Computed values

Ti6HfIn (#38); PBEsol; cell volume per atom: 17.7 Å^3/atom
Mg8Ga2SnPb (#139); MS-PBEl; cell volume per atom: 24.9 Å^3/atom
MoSTe (Pmmn); r2SCAN+D3(BJ); cell volume per atom: 22.0 Å^3/atom
Sn5As4P (I4/mmm); PBEsol; cell volume per atom: 22.9 Å^3/atom
LiNbO3-type zinc metagermanate; PBEsol; cell volume per atom: 9.6 Å^3/atom
FrSeO2F (P21/m); r2SCAN+D3(BJ)-ATM; cell volume per atom: 23.5 Å^3/atom
TaOsSb (#216); PET-MAD-S 1.6+D3(BJ) (machine-learned potential); cell volume per atom: 19.5 Å^3/atom
TiMoSi (P-62m); r2SCAN; cell volume per atom: 15.0 Å^3/atom